DFT results

| compound | symmetry | method | result |
|---|---|---|---|
| ordered Zr0.5Ti0.5 | P4/mmm | EAM (force field) | ΔE_mix vs. Fm-3m Zr and Fm-3m Ti -108.8 meV/atom |
| LiSbAs2 | I-42d | DFT (PBEsol) | Debye temperature ΘD from the average sound velocity 169.0 K |